Q: What does DFT-r2SCAN give for an O atom (bonded to 1 Ga and 3 Zn at 1.88 to 2.22 Å) in amorphous ternary oxide containing gallium and zinc in a mole ratio of 1 to 2 (pristine structure from quench run 6) (remark: such values missed their lab check; a learned potential made the glass)?
A: The ¹⁷O quadrupole coupling C_Q (eQV_zz/h) is -2.64 MHz and the electric field gradient asymmetry parameter is 0.81.

Q: What does HSE06 on r²SCAN geometries give for an O atom (bonded to 2 In and 2 Zn; 2.76 Å from the defect) at interstitial H (charge -1; as a hydroxyl; nearest metals Zn at 2.5 Å, Zn at 2.7 Å, In at 2.8 Å, In at 2.8 Å and In at 3.0 Å) in amorphous ternary oxide containing indium and zinc in a mole ratio of 1 to 1 (remark: such values missed their lab check; a learned potential made the glass; it may ionize in a larger cell; metals trap two of the electrons, and in HSE06 such forms are almost never as stable as charge +1)?
A: The ¹⁷O quadrupole coupling C_Q (eQV_zz/h) is -2.31 MHz.

Task: estimate the DFT-r2SCAN result for an O atom (neighbours Ga at 1.81 Å (which has 5 O), Ga at 1.83 Å (3 O), In at 2.17 Å (5 O); 3.46 Å from the defect) at an O vacancy holding one H (charge -1; as H on metal; the missing O was bonded to 3 Ga; nearest metals Ga at 1.7 Å, Ga at 2.0 Å, Ga at 2.2 Å, Ga at 3.0 Å and Zn at 3.3 Å) in InGaZnO₄ quenched into the amorphous state at 3 K ps⁻¹ (remark: such values missed their lab check; a learned potential made the glass; metals trap two of the electrons, and in HSE06 such forms are almost never as stable as charge +1).
Answer: ¹⁷O quadrupole coupling C_Q (eQV_zz/h) 4.06 MHz and electric field gradient asymmetry parameter 0.57

Task: estimate the HSE06 on r²SCAN geometries result for an O atom (bonded to 2 In and 2 Zn; 3.42 Å from the defect) at an O vacancy holding two H (charge 0; as two H on metals; the missing O was bonded to 3 In and 1 Zn; nearest metals In at 2.0 Å, Zn at 2.1 Å, In at 2.2 Å, In at 2.3 Å and Zn at 3.6 Å) in amorphous oxide with a metal composition of In:Ga:Zn = 2:1:2 (remark: such values missed their lab check; a learned potential made the glass).
Answer: ¹⁷O quadrupole coupling C_Q (eQV_zz/h) 2.40 MHz

Task: estimate the DFT-r2SCAN result for an O atom (bonded to 4 In at 2.25 to 2.40 Å) in amorphous oxide with a metal composition of In:Ga:Zn = 10:1:1 (pristine structure from quench run 6) (remark: such values missed their lab check; a learned potential made the glass).
Answer: ¹⁷O quadrupole coupling C_Q (eQV_zz/h) -3.08 MHz and electric field gradient asymmetry parameter 0.84

Q: What does LAK on r²SCAN geometries give for an O atom (bonded to 3 In and 1 Ga; 3.86 Å from the defect) at interstitial H (charge +1; as a hydroxyl; nearest metals Zn at 2.4 Å, Ga at 2.5 Å, In at 2.7 Å, Zn at 2.8 Å and Zn at 2.9 Å) in amorphous In-Ga-Zn oxide (In:Ga:Zn = 1:2:1) (remark: such values missed their lab check; a learned potential made the glass)?
A: The ¹⁷O quadrupole coupling C_Q (eQV_zz/h) is 2.54 MHz.

Q: What does LAK on r²SCAN geometries give for an O atom (bonded to 3 In and 1 Ga; 2.65 Å from the defect) at an O vacancy (charge +2; the missing O was bonded to 2 In and 2 Ga; nearest metals Ga at 2.0 Å, Ga at 2.1 Å, In at 2.6 Å, In at 2.7 Å and In at 3.6 Å) in amorphous ternary oxide containing indium and gallium in a mole ratio of 3 to 1 (remark: such values missed their lab check; a learned potential made the glass)?
A: The ¹⁷O quadrupole coupling C_Q (eQV_zz/h) is -2.39 MHz.

Q: What does DFT-r2SCAN give for an O atom (bonded to 1 Ga and 3 Zn; 3.08 Å from the defect) at interstitial H (charge +1; as a hydroxyl; nearest metals Zn at 2.3 Å, Zn at 2.5 Å, Zn at 2.5 Å, Zn at 2.6 Å and Ga at 2.8 Å) in amorphous oxide with a metal composition of In:Ga:Zn = 2:1:3 (remark: such values missed their lab check; a learned potential made the glass)?
A: The ¹⁷O quadrupole coupling C_Q (eQV_zz/h) is 2.69 MHz and the electric field gradient asymmetry parameter is 0.46.